DFT results

Crystal & Symmetry & System & Method & Remark & Result & observed \\
\hline
LaAu$_{2}$Sn$_{2}$ & I4/mmm & - & r²SCAN & - & formation energy -0.62 eV atom⁻¹ & - \\
Y$_{2}$SbTe & R$\bar{3}$m & - & PBEsol & without LO-TO splitting & highest Γ-point phonon frequency 183 cm-1 & - \\
Hg$_{5}$Se$_{3}$Te$_{2}$ & C2/m & - & PET-OMAD-S (machine-learned potential) & - & formation energy -0.10 eV atom⁻¹ & - \\
MgZrRuAg & P4mm & - & PET-OMat-S (machine-learned potential) & without LO-TO splitting & highest Γ-point phonon frequency 263 cm-1 & - \\
RbTlBa$_{2}$Cl$_{6}$ & R3 & - & r²SCAN & - & mean atomic volume 38.4 A^3/atom & - \\
TaAlRu$_{3}$ & Cmcm & - & HSE06 & - & calculated band gap 0.00 eV & - \\
In3BN4 & P-43m & at 3 GPa & r²SCAN & - & unit-cell parameter a 4.616 Å; crystal density 6.945 g cm⁻³; nearest-neighbor distance averaged over all atoms 1.826 Å; minimum distance from B to its nearest neighbors 1.632 Å; longest B–neighbour distance in the first coordination sphere 1.632 Å; volumetric change -1.628 % & - \\
Cd$_{2}$Zn$_{3}$S$_{2}$Se$_{3}$ & R3m & +2% biaxial strain in the (11-20) plane & HSE06 & without LO-TO splitting & highest Γ-point phonon frequency 311 cm-1 & - \\
ZnPSe & Pmn2$_{1}$ & - & HSE06 & doubtful: it includes the strain energy of another functional's geometry & formation energy -0.11 eV atom⁻¹ & - \\
TiN & P6$_{3}$/mmc & started as wurtzite & r²SCAN & - & resistivity ρ at 300 K 18.7 micro-ohm cm & TiN (Fm-3m): resistivity = 21.7 μΩ cm (bulk) \\
CaClI & C2/m & +1.5% uniaxial strain along [001] & evGW0@r²SCAN & doubtful: the step to a band edge, which was taken from another method's bands, may not hold here & calculated band gap 6.77 eV & - \\
Ta6As5P & P-62m & - & WC & - & formation energy -0.66 eV atom⁻¹ & - \\
SnSi$_{11}$ & P3m1 & - & r²SCAN & - & density of states N(E) averaged over approximately E$_{F}$ ± 0.4 eV 0.079 states/eV per atom & - \\
Na$_{3}$TaO$_{4}$ & C2/m & - & v2-sregTM & doubtful & CBM effective mass 1.03 m_0 & - \\
MoFe$_{2}$InN & P4/mmm & - & mBEEF & - & formation energy -0.06 eV atom⁻¹ & - \\
Pb4CoCuAg2N2 & I4/mmm & - & HSE06 & - & density of states N(E) averaged over approximately E$_{F}$ ± 0.2 eV 0.329 states/eV per atom & - \\